Within PBEsol, rhombohedral Co$_{3}$NiSi$_{4}$ (space group R3) is found to have a density of 6.771 g cm⁻³, a mean NN distance of 2.306 Å, a cell parameter a of 6.215 Å, a unit-cell edge length c of 7.649 Å and an average Ni-site bond length (13 nearest neighbors) of 2.520 Å.
Within PBEsol, hexagonal TiGeO$_{4}$ (space group P6$_{3}$mc) is found to have a density of 2.256 g cm⁻³, a mean NN distance of 1.748 Å, a cell parameter a of 5.771 Å, a unit-cell edge length c of 9.416 Å and an average Ge-site bond length (4 nearest neighbors) of 1.738 Å.